Simulation summary

With PBE, we obtain for a sheet of W2S3Se (Pm) (2 layers) (remark: doubtful) a conduction band minimum below the vacuum level of 3.52 eV.

With HSE06, we obtain for Ga2ScAlP4 (I212121) (remark: doubtful: it includes the strain energy of another functional's geometry) a mixing energy relative to GaAlP2 and GaScP2 in the P-4m2 structure of 26.72 meV atom⁻¹.

With r²SCAN, we obtain for a Mo3InSe3(0001) slab (P63/m) (8.9 Å film) a calculated bandgap energy of 0.00 eV. In experiments on bulk Mo3InSe3 (P63/m), the band gap is 0 eV (a metal, no gap).

Calculations on InGaSb2 (P3m1) with PET-OMat-S (machine-learned potential) (remark: without LO-TO splitting) yield a highest-frequency Γ mode without LO–TO splitting of 189 cm⁻¹.